With r2SCAN, we obtain for TaC (Fm-3m) (in shear on (110) along [1-10], other stresses relaxed) an ε$_{⊥}$ (normal to the slip plane) at shear strain γ = 1.4% of 0.0 %, an ε$_{⊥}$ (normal to the slip plane) at shear strain γ = 3.5% of 0.2 % and an ε$_{⊥}$ (normal to the slip plane) at shear strain γ = 7% of 0.7 %.